Crystal  Space group  Case  Functional  Result
tetragonal zirconium silicon selenide (ZrSiSe)  P4/nmm  -  PET-OMat, on slabs that it relaxed and DFT didn't  weighted surface energy of the Wulff shape (slabs relaxed by MLIP only) 0.26 J m-2; A_hkl/A_total of the dominant {hkl} form in the Wulff construction (MLIP-only slab relaxation) 86 %; Wulff shape flatness (slabs relaxed with an MLIP only) 11.75; elongation of the equilibrium crystal habit, based on surface slabs optimised with a machine-learned potential alone 1; sphericity of the equilibrium crystal shape (MLIP-only slab relaxation) 0.41
trigonal Zr₂N₂Se  P3̄m1  -  PET-OMat, on slabs that it relaxed and DFT didn't  weighted surface energy of the Wulff shape (slabs relaxed by MLIP only) 0.84 J m-2; A_hkl/A_total of the dominant {hkl} form in the Wulff construction (MLIP-only slab relaxation) 49 %; Wulff shape flatness (slabs relaxed with an MLIP only) 1; elongation of the equilibrium crystal habit, based on surface slabs optimised with a machine-learned potential alone 1.05; sphericity of the equilibrium crystal shape (MLIP-only slab relaxation) 0.87
monoclinic gadolinium tantalate (GdTaO₄)  P2/c  -  PET-OMat, on slabs that it relaxed and DFT didn't  weighted surface energy of the Wulff shape (slabs relaxed by MLIP only) 0.78 J m-2; A_hkl/A_total of the dominant {hkl} form in the Wulff construction (MLIP-only slab relaxation) 41 %; Wulff shape flatness (slabs relaxed with an MLIP only) 1.25; elongation of the equilibrium crystal habit, based on surface slabs optimised with a machine-learned potential alone 1.51; sphericity of the equilibrium crystal shape (MLIP-only slab relaxation) 0.87
KSb(BO3)2  R-3  -  PET-OMat, on slabs that it relaxed and DFT didn't  weighted surface energy of the Wulff shape (slabs relaxed by MLIP only) 0.52 J m-2; A_hkl/A_total of the dominant {hkl} form in the Wulff construction (MLIP-only slab relaxation) 61 %; Wulff shape flatness (slabs relaxed with an MLIP only) 1.53; elongation of the equilibrium crystal habit, based on surface slabs optimised with a machine-learned potential alone 1; sphericity of the equilibrium crystal shape (MLIP-only slab relaxation) 0.84
rhombohedral yttrium oxide (Y₂O₃)  R3̄c  -  PET-OMat, on slabs that it relaxed and DFT didn't  weighted surface energy of the Wulff shape (slabs relaxed by MLIP only) 1.12 J m-2; A_hkl/A_total of the dominant {hkl} form in the Wulff construction (MLIP-only slab relaxation) 61 %; Wulff shape flatness (slabs relaxed with an MLIP only) 1; elongation of the equilibrium crystal habit, based on surface slabs optimised with a machine-learned potential alone 1.02; sphericity of the equilibrium crystal shape (MLIP-only slab relaxation) 0.92
CaWO4  I41/a  -  PET-OMat, on slabs that it relaxed and DFT didn't  weighted surface energy of the Wulff shape (slabs relaxed by MLIP only) 0.50 J m-2; A_hkl/A_total of the dominant {hkl} form in the Wulff construction (MLIP-only slab relaxation) 31 %; Wulff shape flatness (slabs relaxed with an MLIP only) 1.29; elongation of the equilibrium crystal habit, based on surface slabs optimised with a machine-learned potential alone 1; sphericity of the equilibrium crystal shape (MLIP-only slab relaxation) 0.94
β-PbLi  -  face: (1 0 0)  PET-OMat, on slabs that it relaxed and DFT didn't  weighted surface energy of the Wulff shape (slabs relaxed by MLIP only) 0.41 J m-2; A_hkl/A_total of the dominant {hkl} form in the Wulff construction (MLIP-only slab relaxation) 78 %; Wulff shape flatness (slabs relaxed with an MLIP only) 1; elongation of the equilibrium crystal habit, based on surface slabs optimised with a machine-learned potential alone 1; sphericity of the equilibrium crystal shape (MLIP-only slab relaxation) 0.94; relative area of {100} on the equilibrium crystal shape (ECS), from slabs optimised with an ML interatomic potential alone 7 %
trigonal Th₂LiCCl₂  P3̄m1  face: (0 0 1)  PET-OMat, on slabs that it relaxed and DFT didn't  weighted surface energy of the Wulff shape (slabs relaxed by MLIP only) 0.43 J m-2; A_hkl/A_total of the dominant {hkl} form in the Wulff construction (MLIP-only slab relaxation) 47 %; Wulff shape flatness (slabs relaxed with an MLIP only) 2.28; elongation of the equilibrium crystal habit, based on surface slabs optimised with a machine-learned potential alone 1; sphericity of the equilibrium crystal shape (MLIP-only slab relaxation) 0.82; relative area of {001} on the equilibrium crystal shape (ECS), from slabs optimised with an ML interatomic potential alone 47 %
rhombohedral tin fluoride (SnF₃)  R3̄  -  PET-OMat, on slabs that it relaxed and DFT didn't  weighted surface energy of the Wulff shape (slabs relaxed by MLIP only) 0.15 J m-2; A_hkl/A_total of the dominant {hkl} form in the Wulff construction (MLIP-only slab relaxation) 100 %; Wulff shape flatness (slabs relaxed with an MLIP only) 1; elongation of the equilibrium crystal habit, based on surface slabs optimised with a machine-learned potential alone 1.16; sphericity of the equilibrium crystal shape (MLIP-only slab relaxation) 0.80
CsCl-type iron rhodium  -  -  PET-OMat, on slabs that it relaxed and DFT didn't  weighted surface energy of the Wulff shape (slabs relaxed by MLIP only) 1.99 J m-2; A_hkl/A_total of the dominant {hkl} form in the Wulff construction (MLIP-only slab relaxation) 69 %; Wulff shape flatness (slabs relaxed with an MLIP only) 1; elongation of the equilibrium crystal habit, based on surface slabs optimised with a machine-learned potential alone 1; sphericity of the equilibrium crystal shape (MLIP-only slab relaxation) 0.95
monoclinic yttrium niobium nitride (YNb₂N₄)  C2/m  -  PET-OMat, on slabs that it relaxed and DFT didn't  weighted surface energy of the Wulff shape (slabs relaxed by MLIP only) 0.84 J m-2; A_hkl/A_total of the dominant {hkl} form in the Wulff construction (MLIP-only slab relaxation) 53 %; Wulff shape flatness (slabs relaxed with an MLIP only) 1.2; elongation of the equilibrium crystal habit, based on surface slabs optimised with a machine-learned potential alone 1; sphericity of the equilibrium crystal shape (MLIP-only slab relaxation) 0.84
tetragonal barium tungstate  -  -  PET-OMat, on slabs that it relaxed and DFT didn't  weighted surface energy of the Wulff shape (slabs relaxed by MLIP only) 0.39 J m-2; A_hkl/A_total of the dominant {hkl} form in the Wulff construction (MLIP-only slab relaxation) 40 %; Wulff shape flatness (slabs relaxed with an MLIP only) 1.26; elongation of the equilibrium crystal habit, based on surface slabs optimised with a machine-learned potential alone 1; sphericity of the equilibrium crystal shape (MLIP-only slab relaxation) 0.92